crystal, space group, system, functional, remark, result
sapphire (aluminum(III) oxide), -, "Al-site vacancy, μ_tot(q = +1) = 2 μB, μ_tot(q = 0) = 3 μB, q = 0 in a metastable atomic configuration", HSE06, -, ΔQ (+1/0) 4.95 amu^½ Å; maximum atomic displacement between charge states +1 and 0 0.90 Å
α-quartz silicon(IV) oxide, "P3221, #154", "substitutional Os impurity at the Si site, μ_tot(q = -1) = 3 μB, μ_tot(q = -2) = 2 μB, q = -1 in a metastable atomic configuration", r²SCAN, -, ΔQ (-1/-2) 5.56 amu^½ Å; maximum atomic displacement between charge states -1 and -2 0.46 Å
4H-carborundum, -, "substitutional Co impurity at the Si site, Si(h) site, total magnetization 3 μ_B (q = 0) and 4 μ_B (q = -1), metastable structure at q = 0", HSE06, the spin is unsure, ΔQ (0/-1) 0.71 amu^½ Å; maximum atomic displacement between charge states 0 and -1 0.05 Å
zinc monoxide, -, "substitutional Pd impurity at the Zn site, total magnetic moment 2 μB for q = 0 and 1 μB for q = -1", DD-r²SCAN, -, ΔQ (0/-1) 4.02 amu^½ Å; maximum atomic displacement between charge states 0 and -1 0.35 Å